We ran r2SCAN+rVV10 on NaCu$_{2}$NbS$_{4}$ in P-42m and found that its lowest optical vibration at Γ is 87 cm⁻¹ and its highest vibration at Γ, with the longitudinal shift is 470 cm⁻¹.

We ran r2SCAN+rVV10 on alpha-Bi$_{2}$O$_{3}$ in P2$_{1}$/c and found that its lowest optical vibration at Γ is 40 cm⁻¹ and its highest vibration at Γ, with the longitudinal shift is 565 cm⁻¹.

When SiO$_{2}$ in I-42d is calculated with r2SCAN+rVV10, the lowest optical vibration at Γ is 158 cm⁻¹ and the highest vibration at Γ, with the longitudinal shift is 1229 cm⁻¹.

When Mg3Sb2 in P-3m1 is calculated with r2SCAN+rVV10, the lowest optical vibration at Γ is 78 cm⁻¹, the highest vibration at Γ, with the longitudinal shift is 268 cm⁻¹ and the mean frequency of the polar vibrations is 137 cm⁻¹.